formula  space group  system  experimental value  functional  remark  result
CaGa2O4  #33  Sb incorporated on the Ca sublattice  -  a hydrogen-like model (on r2SCAN's band mass)  a hydrogen-like estimate  donor level below the CBM (HSE06) 0.04 eV
Tm2SnTe  #141  (101) surface  -  r²SCAN  -  γ_surf 0.8 J/m^2
Sc5TiN6  C2/m  -  -  r²SCAN  -  density ρ 4.50 g/cm3; formation energy ΔE_cp relative to the most competing phases -3 meV/atom; E_coh per atom 6.61 eV atom⁻¹; DOS at the Fermi level 0.14 per eV per atom
AgCdGaS3  #8  -  -  r2SCAN+rVV10  -  enthalpy of formation -0.6 eV atom⁻¹
LaSnBi  #63  -  -  r²SCAN  -  average volume per atom 32 A^3/atom
Co14Pd  #136  (100) surface  -  r²SCAN  -  γ_surf 2.3 J/m^2
ZB InP  -  -  formation enthalpy -88.7 kJ/mol, or -0.46 eV/atom (298 K)  HSEsol  -  enthalpy of formation -0.3 eV atom⁻¹
Cs2BaNb2O7  #12  -  -  r²SCAN  -  enthalpy of formation -2.8 eV atom⁻¹
ZrPt5As  #123  -  -  r²SCAN  with spin-orbit coupling  formation energy ΔE_cp relative to the most competing phases 45 meV/atom
PrRuSi  #129  -  -  r²SCAN  -  enthalpy of formation -0.8 eV atom⁻¹
ordered Tl2Te0.5Se2.5  #87  -  -  r2SCAN+rVV10  -  computed band gap E_g 0.0 eV
AlB2-type LuB2  -  (10-11) surface  -  r²SCAN  -  E_vac − E_F 3.6 eV